1. reactant complex (RC) for the ligand-exchange reaction MoO2F2 + AlCl3 → MoO2ClF + AlCl2F in the gas phase, spin multiplicity 1: ωB97M-V//ωB97X-D3(BJ) (remark: not checked against measurements) enthalpy relative to the separated reactants at 298 K -99.3 kJ/mol
2. the product complex of the gas-phase reaction SiCl3(CH2CH2CH3) + Si(NH2)4 → SiCl2(NH2)(CH2CH2CH3) + SiCl(NH2)3, singlet; second reactant: a molecular model of an amino group; surface modeled: silicon nitride: PBE0-D3(BJ)//ωB97X-D3(BJ) (remark: not checked against measurements) enthalpy relative to the separated reactants at 298 K -47.2 kJ/mol
3. the product complex of the gas-phase reaction Si(CH3)2(N(CH3)2)2 + cyclo[NHSiH2NHSiH2] → Si(CH3)2(N(CH3)2)(cyclo[NSiH2NHSiH2]) + HN(CH3)2, singlet; second reactant: a molecular model of a silazane ring of two Si; surface modeled: silicon nitride: r2SCAN-D4//ωB97X-D3(BJ) (remark: not checked against measurements; a structure keeps a stray imaginary mode) enthalpy relative to the separated reactants at 298 K -69.5 kJ/mol
4. the reactant complex of the gas-phase reaction HfCp2Cl2 + SiH(OSiH3)3 → Hf(Si(OSiH3)3)Cp2Cl + HCl, singlet; second reactant: a molecular model of a hydride; surface modeled: silica: PW6B95-D3(BJ)//ωB97X-D3(BJ) (remark: not checked against measurements) enthalpy relative to the separated reactants at 298 K -33.8 kJ/mol
5. product complex of the gas-phase silylation Pt(acac)2 + SiH4 → Pt(SiH3)(acac) + Hacac, singlet; Hacac: acetylacetone (enol), acac: acetylacetonate: r2SCAN-D4//ωB97X-D3(BJ) (remark: not checked against measurements) enthalpy relative to the separated reactants at 298 K -18.5 kJ/mol
6. initial complex formed between SiH3N(CH3)2 and SiH2 in the gas phase en route to the insertion product CH3N(CH3)SiH2SiH3, spin multiplicity 1: PBE0-D3(BJ)//ωB97X-D3(BJ) (remark: not checked against measurements) enthalpy relative to the separated reactants at 298 K -134.8 kJ/mol
7. reactant complex (RC) for the ligand-exchange reaction PtCl2(CO)2 + SiH2I2 → PtClI(CO)2 + SiH2ClI in the gas phase, spin multiplicity 1: PBE0-D3(BJ)//ωB97X-D3(BJ) (remark: not checked against measurements) enthalpy relative to the separated reactants at 298 K -22.0 kJ/mol
8. reactant complex of the gas-phase ligand exchange Al(CH3)2Cl + AlCl3 → Al(CH3)Cl2 + Al(CH3)Cl2, spin multiplicity 1: ωB97M-V//ωB97X-D3(BJ) (remark: not checked against measurements) enthalpy relative to the separated reactants at 298 K -135.4 kJ/mol
9. reactant complex of the gas-phase oxidative addition Ir(acac)(cod) + HI → IrH(acac)(cod)I, singlet; acac: acetylacetonate, cod: 1,5-cyclooctadiene: ωB97M-V//ωB97X-D3(BJ) (remark: not checked against measurements) enthalpy relative to the separated reactants at 298 K -39.6 kJ/mol
10. the reactant complex of the gas-phase reaction MoO2Br2 + Si(OH)(NH2)3 → MoO2(OSi(NH2)3)Br + HBr, singlet; second reactant: a molecular model of a silanol on nitride; surface modeled: silicon nitride: r2SCAN-D4//ωB97X-D3(BJ) (remark: not checked against measurements) enthalpy relative to the separated reactants at 298 K -74.4 kJ/mol
11. BCl3···CH3CH(CH3)OH precursor complex on the gas-phase protolysis pathway to BCl2OCH(CH3)2 + HCl, spin multiplicity 1: PW6B95-D3(BJ)//ωB97X-D3(BJ) (remark: not checked against measurements) enthalpy relative to the separated reactants at 298 K -52.5 kJ/mol
12. exit-channel complex of the gas-phase MoCl5 + BH3 → MoHCl4 + BH2Cl ligand exchange, in the doublet electronic state: r2SCAN-D4//ωB97X-D3(BJ) (ωB97X-V for some structures) (remark: not checked against measurements) enthalpy relative to the separated reactants at 298 K -82.7 kJ/mol
13. exit-channel complex of the gas-phase TaF5 + Si2H6 → TaHF4 + SiH3SiH2F ligand exchange, spin multiplicity 1: PBE0-D3(BJ)//ωB97X-D3(BJ) (remark: not checked against measurements) enthalpy relative to the separated reactants at 298 K 30.1 kJ/mol
14. intermediate of the gas-phase ligand exchange RuCp2 + Al(CH3)3 → Ru(CH3)Cp + Al(CH3)2Cp, singlet, with both the reactant and the product bonds: PBE0-D3(BJ)//ωB97X-D3(BJ) (remark: not checked against measurements) enthalpy relative to the separated reactants at 298 K 120.5 kJ/mol
15. the product complex of the gas-phase reaction Si(OCH3)3(CH2CH2CH3) + SiF(OSiH3)3 → SiF(OCH3)2(CH2CH2CH3) + Si(OCH3)(OSiH3)3, singlet; second reactant: a molecular model of a fluoride; surface modeled: silica: PW6B95-D3(BJ)//ωB97X-D3(BJ) (remark: not checked against measurements) enthalpy relative to the separated reactants at 298 K -40.0 kJ/mol
16. the product complex of the gas-phase ligand exchange Al(CH3)2Cl + Si2H6 → AlH(CH3)Cl + CH3SiH2SiH3, singlet: PW6B95-D3(BJ)//ωB97X-D3(BJ) (remark: not checked against measurements) enthalpy relative to the separated reactants at 298 K -25.1 kJ/mol
17. product complex of the gas-phase ligand exchange MoOF4 + SiH3N(CH3)2 → MoO(N(CH3)2)F3 + SiH3F, spin multiplicity 1: PBE0-D3(BJ)//ωB97X-D3(BJ) (remark: not checked against measurements) enthalpy relative to the separated reactants at 298 K -97.0 kJ/mol
18. prereaction adduct in the vapor-phase silylation RuF5 + SiH4 → Ru(SiH3)F4 + HF, quartet spin state: r2SCAN-D4//ωB97X-D3(BJ) (remark: not checked against measurements) enthalpy relative to the separated reactants at 298 K -73.8 kJ/mol
19. the reactant complex of the gas-phase reaction HN(CH3)2 + Si(NH2)(OSiH3)3 → NH3 + Si(OSiH3)3(N(CH3)2), singlet; second reactant: a molecular model of an amino group on oxide; surface modeled: silicon oxynitride: PW6B95-D3(BJ)//ωB97X-D3(BJ) (remark: not checked against measurements) enthalpy relative to the separated reactants at 298 K -26.2 kJ/mol